{"compound": "MgNiIn", "space_group": "Pnma", "system": "(010) surface, 8.6 Å film", "method": "HSE03", "remark": "doubtful: it includes the strain energy of another functional's geometry", "surface energy [J/m²]": 0.99}
{"compound": "Al2HfSc4(0001) surface", "space_group": "#166", "system": "slab thickness = 14.5 Å", "method": "r²SCAN+SOC", "surface energy [J/m²]": 1.29}
{"compound": "Ba3LaMg4(1 1 0) surface", "space_group": "#123", "system": "slab thickness = 5.9 Å", "method": "DFT-PBEsol", "surface energy [J/m²]": 0.54}
{"compound": "BaBi2In3(0 0 1) surface", "space_group": "#12", "system": "slab thickness = 7.9 Å", "method": "PET-OMat-S (machine-learned potential)", "surface energy [J/m²]": 0.23}
{"compound": "GeSc2Te4(1 0 0) surface", "space_group": "#119", "system": "slab thickness = 5.9 Å", "method": "DFT-PBEsol", "surface energy [J/m²]": 0.27}
{"compound": "ordered BaZnSi0.5Sn0.5(11-20) surface", "space_group": "#187", "system": "slab thickness = 9.0 Å", "method": "PET-OMAD-S (machine-learned potential)", "surface energy [J/m²]": 0.68}
{"compound": "BaIrGeO6", "space_group": "P312", "system": "(11-20) surface, 7.7 Å film", "method": "DFT-PBEsol", "remark": "not the ground state", "surface energy [J/m²]": 0.67}
{"compound": "Au2CuSr(10-10) surface", "space_group": "#166", "system": "slab thickness = 6.4 Å", "method": "SevenNet-l3i5 (machine-learned potential)", "surface energy [J/m²]": 0.75}
{"compound": "CoNi2Ru(10-10) surface", "space_group": "#166", "system": "slab thickness = 5.1 Å", "method": "DFT-r2SCAN", "remark": "doubtful: it includes the strain energy of another functional's geometry", "surface energy [J/m²]": 2.48}
{"compound": "AuInTe3Zr(0 1 0) surface", "space_group": "#63", "system": "slab thickness = 14.9 Å", "method": "DFT-r2SCAN", "surface energy [J/m²]": 0.10}
{"compound": "ordered Mg0.5Zn0.5O(1 0 0) surface", "space_group": "#129", "system": "slab thickness = 4.5 Å", "method": "HISS", "remark": "doubtful: it includes the strain energy of another functional's geometry", "surface energy [J/m²]": 2.27}
{"compound": "CuPd2Sn4(0001) surface", "space_group": "#166", "system": "slab thickness = 9.0 Å", "method": "SOGGA", "remark": "doubtful: it includes the strain energy of another functional's geometry", "surface energy [J/m²]": 0.94}
{"compound": "CoNiSi(1 1 0) surface", "space_group": "#62", "system": "slab thickness = 8.8 Å", "method": "DFT-PBEsol", "surface energy [J/m²]": 2.69}
{"compound": "ordered InAs0.2Sb0.8(11-20) surface", "space_group": "#166", "system": "slab thickness = 6.3 Å", "method": "PET-OMAD-S (machine-learned potential)", "surface energy [J/m²]": 0.47}
{"compound": "BiSb3Te6(1 0 0) surface", "space_group": "#44", "system": "slab thickness = 6.5 Å", "method": "DFT-r2SCAN", "surface energy [J/m²]": 0.20}
{"compound": "MgS3Zn2(0 1 0) surface", "space_group": "#44", "system": "slab thickness = 5.8 Å", "method": "WC", "remark": "doubtful: it includes the strain energy of another functional's geometry", "surface energy [J/m²]": 0.54}
{"compound": "Sn5Sr(0 1 0) surface", "space_group": "#71", "system": "slab thickness = 13.9 Å", "method": "DFT (LDA)", "remark": "doubtful: it includes the strain energy of another functional's geometry", "surface energy [J/m²]": 0.80}
{"compound": "iron thiochromite(0 1 0) surface", "space_group": "#12", "system": "slab thickness = 4.7 Å", "method": "DFT-PBEsol", "surface energy [J/m²]": 0.95}
{"compound": "GeMn6V5(0 1 0) surface", "space_group": "#65", "system": "slab thickness = 6.0 Å", "method": "PET-OMat-S (machine-learned potential)", "surface energy [J/m²]": 3.02}
{"compound": "Au3InSn3(0001) surface", "space_group": "#148", "system": "slab thickness = 11.9 Å", "method": "SevenNet-0 (machine-learned potential)", "surface energy [J/m²]": 0.19}
{"compound": "Mg3HfPd4", "space_group": "P4/mmm", "system": "(110) surface, 9.2 Å film", "method": "WC", "remark": "doubtful: it includes the strain energy of another functional's geometry", "surface energy [J/m²]": 1.42}
{"compound": "Pb2Pt(1 0 0) surface", "space_group": "#140", "system": "slab thickness = 10.5 Å", "method": "DFT-PBEsol", "surface energy [J/m²]": 0.52}
{"compound": "CuNiRu2(1 1 0) surface", "space_group": "#123", "system": "slab thickness = 7.2 Å", "method": "DFT-PBEsol", "surface energy [J/m²]": 2.80}
{"compound": "CHf3N2Zr(11-20) surface", "space_group": "#160", "system": "slab thickness = 4.8 Å", "method": "DFT-HSE06", "remark": "doubtful: it includes the strain energy of another functional's geometry", "surface energy [J/m²]": 2.67}
{"compound": "CuK2NbSe4(1 0 0) surface", "space_group": "#70", "system": "slab thickness = 7.1 Å", "method": "PET-MAD-S 1.6 (machine-learned potential)", "surface energy [J/m²]": 0.94}
{"compound": "C2Ga2MoTa3(11-20) surface", "space_group": "#156", "system": "slab thickness = 4.6 Å", "method": "DFT-HSE06", "remark": "doubtful: it includes the strain energy of another functional's geometry", "surface energy [J/m²]": 2.66}
{"compound": "CdCl6IrRb(11-20) surface", "space_group": "#149", "system": "slab thickness = 6.5 Å", "method": "MACE-MPA-0+D3(BJ) (machine-learned potential)", "surface energy [J/m²]": 0.39}
{"compound": "RuSiZn2(10-10) surface", "space_group": "#194", "system": "slab thickness = 10.3 Å", "method": "PET-OMat-S (machine-learned potential)", "surface energy [J/m²]": 1.76}
{"compound": "Rh3Ru(1 0 0) surface", "space_group": "#139", "system": "slab thickness = 5.7 Å", "method": "WC", "remark": "doubtful: it includes the strain energy of another functional's geometry", "surface energy [J/m²]": 2.86}
{"compound": "lead ferrotantalate(1 0 0) surface", "space_group": "#87", "system": "slab thickness = 5.6 Å", "method": "LDA+U+SOC", "remark": "not the ground state; doubtful: it includes the strain energy of another functional's geometry", "surface energy [J/m²]": 0.62}
{"compound": "Ir3Mo(0001) surface", "space_group": "#194", "system": "slab thickness = 6.6 Å", "method": "r²SCAN+SOC", "surface energy [J/m²]": 2.66}
{"compound": "Al3Pt2Rh(1 1 0) surface", "space_group": "#123", "system": "slab thickness = 10.3 Å", "method": "DFT-r2SCAN", "surface energy [J/m²]": 1.44}